DFT results

1. L12 LaPb3 (space group Pm-3m, cubic), (111) surface, 11.5 Å film: WC (remark: doubtful) density of states N(E) averaged over approximately EF ± 0.2 eV 0.803 states/eV per atom
2. monoclinic NbMoSe4 (space group Cm, monoclinic), 2D slab, 1 layer: r²SCAN+D3(BJ)-ATM density of states N(E) averaged over approximately EF ± 0.2 eV 0.543 states/eV per atom
3. trigonal Ge3C (space group P3m1, trigonal): LDA density of states N(E) averaged over approximately EF ± 0.2 eV 0.195 states/eV per atom, mean Fermi speed 4.534 10⁵ m/s
4. orthorhombic Ag2CuSn (space group Pmn2_1, orthorhombic), (100) surface, 6.9 Å film: r2SCAN density of states N(E) averaged over approximately EF ± 0.2 eV 0.313 states/eV per atom
5. hexagonal Ta2NbN3 (space group P-62m, hexagonal), (10-10) surface, 4.5 Å film: PBE density of states N(E) averaged over approximately EF ± 0.2 eV 0.966 states/eV per atom
6. molybdenum disilicide, (001) slab, about 8 Å thick, with Ge for the outermost Si: LDA density of states N(E) averaged over approximately EF ± 0.2 eV 0.582 states/eV per atom
7. Y3Ag2, (100) slab, about 8 Å thick: PBEsol density of states N(E) averaged over approximately EF ± 0.2 eV 1.328 states/eV per atom
8. nickel monosilicide, (001) slab, about 11 Å thick, with Ge for the outermost Si: LDA density of states N(E) averaged over approximately EF ± 0.2 eV 0.397 states/eV per atom